Computed values

Ge jump along Si(0)–Si(III)–O in Si(110)/SiO$_{2}$ interface model A (entry 8, d(Si–Si) = 2.34 Å, ∠Si–O–Si = 134°) by HSE06 → reaction energy ΔE for the diffusion step -0.330 eV
P hopping along Si³⁺-O-Si⁴⁺ in amorphous SiO2 with an oxygen vacancy (across 4: Si-O-Si 119°) with charge +1 by r²SCAN (VASP, relaxed, arrangements: 3, force limit: 0.015) → reaction energy ΔE for the diffusion step 0.500 eV
Si(110)/SiO$_{2}$ interface (model A) with Si hopping via O-Si⁴⁺-O around site 27 (θ(Si-O-Si) = 143°, 151°) by r²SCAN (VASP, on a learned potential's structure, mesh: 2) → reaction energy ΔE for the diffusion step -1.22 eV
O migration along the O–Si⁴⁺–O path at the Si(001)/SiO$_{2}$ interface under +2.0% strain (model B, around site 12, Si–O–Si angles 138° and 133°) by HSE06 (VASP, on relaxed structures, arrangements: 3) → reaction energy ΔE for the diffusion step -0.470 eV
Si migration along the Si⁰-Si²⁺-NH path (NH replacing O) at the Si(001)/SiO$_{2}$ interface (model A, entry 21, Si-Si bond length 2.36 Å, Si-O-Si bond angle 139°) by HSE06 (CP2K, on relaxed structures) → reaction energy ΔE for the diffusion step -0.520 eV
Sb hopping along O-Si⁴⁺-O in amorphous SiO2 with an oxygen vacancy (around 105: Si-O-Si 144° and 167°) by r²SCAN (CP2K, relaxed, mesh: 1, repeats: 2x1x1, spin orbit: False) → reaction energy ΔE for the diffusion step -0.770 eV
Si²⁺–O–Si³⁺ migration path of S across bridge 12 (Si–O–Si = 135°) at the model A Si(111)–SiO$_{2}$ interface by r²SCAN (VASP, on a learned potential's structure, repeats: 2x1x1) → reaction energy ΔE for the diffusion step 0.210 eV
Li hopping along O-Si⁴⁺-O at a Si(001)/SiO2 interface, model B (around 21: Si-O-Si 150° and 141°) at -1.5% strain with charge +1 by HSE06 (VASP, on relaxed structures, arrangements: 3) → reaction energy ΔE for the diffusion step -0.550 eV
single Ga hop via Si⁰-Si²⁺-O (Si(001)/SiO$_{2}$ interface, model A, entry #32, r(Si-Si) = 2.36 Å, θ(Si-O-Si) = 142°) by HSE06 (CP2K, on relaxed structures, spin orbit: False) → reaction energy ΔE for the diffusion step -1.47 eV
B hop along Si²⁺-O-Si²⁺ at SiO$_{2}$/Si(001) (interface model A, across site 23, ∠Si-O-Si = 148°, ε = -1.2%) by HSE06 → reaction energy ΔE for the diffusion step -0.710 eV
Na hop via Si2+–O–Si4+ (Si(001)/SiO$_{2}$ interface, model A, crossing 15, θ(Si–O–Si) = 142°, q = +1) by HSE06 (CP2K, on relaxed structures, arrangements: 3) → reaction energy ΔE for the diffusion step 1.14 eV
O→Si⁴⁺→CH$_{2}$ hop of P around site 36 in Si(111)/SiO$_{2}$ interface model A (CH$_{2}$ on the O site, Si-O-Si bond angles of 159° and 132°) by HSE06 (CP2K, on relaxed structures) → reaction energy ΔE for the diffusion step 0.03 eV